Q: What does DFT (r2SCAN) give for CuGeSc [No. 216]?
A: The relative energy of the ZrBeSi-type structure is -19 meV atom⁻¹.